tantalum nitride Ta3N5 [Cmcm], Pd_Ta, 4c Wyckoff site, 6 N neighbors, mean distance 2.08 Å by DFT-r2SCAN => shortest Pd–N separation, defect charge -3 1.95 angstrom, displacement of Pd from the lattice site in charge state -3 0.23 angstrom, shortest Pd–N separation, defect charge -5 2.05 angstrom, displacement of Pd from the lattice site in charge state -5 1.27 angstrom
Al7BN8 [Cm], Pd_Al, ordered-alloy cell, site 4b, N coordination number 4, mean interatomic distance to these N atoms 1.90 Å by DFT-HSE06 => shortest Pd–N separation, defect charge +3 2.02 angstrom, displacement of Pd from the lattice site in charge state +3 0.33 angstrom, shortest Pd–N separation, defect charge +2 2.07 angstrom, displacement of Pd from the lattice site in charge state +2 0.34 angstrom, shortest Pd–N separation, defect charge 0 2.03 angstrom, displacement of Pd from the lattice site in charge state 0 0.33 angstrom